Compound	Space group	System	Functional	Remark	Result	expt.
Hf6In2N	Fm-3m	neutral Hf vacancy, 36-atom cell, from the pure elements	PET-MAD-S 1.6 (machine-learned potential)	-	E_f 1.96 eV	-
Ga4CaO7	C2/c	-	N12	-	computed largest gap near EF 3.048 eV; computed occupied-unoccupied gap 3.048 eV	-
La2ZnIn	P4/mmm	neutral In vacancy, 32-atom cell, from the pure elements	vdW-DF	doubtful: it includes the strain energy of another functional's geometry	E_f 1.35 eV	-
Ga4Zn3PtSr2	P-4m2	neutral Ga vacancy (site 1 of 3), supercell size: 30 atoms	DFT-LDA	-	near-Fermi-level density of states (DOS, window half-width ≈ 0.4 eV) 0.450 states/eV per atom	-
Ti5Ge2Sb	I4/mcm	neutral Sb antisite on the Ge site, supercell size: 32 atoms	v2-sregTM	-	near-Fermi-level density of states (DOS, window half-width ≈ 0.4 eV) 0.937 states/eV per atom	-
U2SbN2	I4/mmm	-	r2SCAN meta-GGA	-	net magnetic moment μ 0.60 μB per atom	-
SnPb4S4Te	R3m	(11-20) facet, film thickness 4.2 Å	DFT (PBEsol)	-	electron affinity (EA) 3.24 eV	-
Ag3Zn3In	P63/m	(0001) surface, 9.3 Å film	r2SCAN meta-GGA	doubtful	near-Fermi-level density of states (DOS, window half-width ≈ 0.2 eV) 0.365 states/eV per atom	-
MnNi2Cu	I4/mmm	(100) surface, 3.6 Å film	HSE06 hybrid DFT	doubtful: it includes the strain energy of another functional's geometry	surface energy σ 1.58 J/m²	-
IrY4Mg3	P4/mmm	neutral Ir vacancy, 32-atom host supercell, chemical potentials taken from the elemental phases	r2SCAN meta-GGA	-	E_f 2.09 eV	-
Zr3B4	Immm	-	rev-vdW-DF2	-	near-Fermi-level density of states (DOS, window half-width ≈ 0.4 eV) 0.446 states/eV per atom	-
PtPd3	P-6m2	(11-20) surface, 5.5 Å film	HSEsol	-	computed bandgap 0.00 eV	-
Ti2TaSi3	P2/m	neutral Ta vacancy, supercell size: 36 atoms	HSE06 hybrid DFT	-	near-Fermi-level density of states (DOS, window half-width ≈ 0.4 eV) 0.423 states/eV per atom	-
In7As2Sb5	P1	-	HSE03+SOC	-	computed occupied-unoccupied gap 0.051 eV	-
InMgCa	P4/nmm	-	HSE06 hybrid DFT	-	computed bandgap 0.00 eV	-
NiMo9Si6	C2	neutral Mo vacancy (15-fold site), supercell size: 32 atoms	DFT-LDA	-	near-Fermi-level density of states (DOS, window half-width ≈ 0.4 eV) 0.637 states/eV per atom	-
stibnite Sb2S3	Pnma	-	r²SCAN+rVV10	-	computed largest gap near EF 1.474 eV; computed occupied-unoccupied gap 1.474 eV	band gap = 1.7 eV (0 K)
Ba2Ag6In	P-3m1	(10-10) surface, 10.9 Å film	DFT (PBEsol)	-	surface energy σ 0.57 J/m²	-
Ti2RuAu	P4/mmm	Ta substituting for Ti, 1 in 16	r²SCAN+SOC	-	energy of substitution 0.61 eV	-
ZnAgCr4Te4Se4	Imm2	-	WC	-	near-Fermi-level density of states (DOS, window half-width ≈ 0.4 eV) 0.292 states/eV per atom; spin polarization around the Fermi energy 49.94 %; highest spin moment of any atom 3.278 μ_B	-
Cd4HgSe5	R3m	(11-20) surface, 4.3 Å film	MGGAC	-	valence band maximum below the vacuum level 6.21 eV	-
SnZrHfS6	-	freestanding sheet	DFT (PBEsol)	-	computed largest gap near EF 0.673 eV; computed occupied-unoccupied gap 0.673 eV	-
chalcopyrite GaAs0.5Sb0.5	-	-	HSE06 hybrid DFT	-	computed largest gap near EF 0.940 eV; computed occupied-unoccupied gap 0.940 eV	GaAs0.5Sb0.5 (alloy, F-43m): band gap = 0.81 eV
YScAlInN4	Cm	C substituting for N (next to 2 Al, 1 In, 1 Sc and 2 Y), 1 in 16	r2SCAN meta-GGA	-	energy of substitution 3.65 eV	-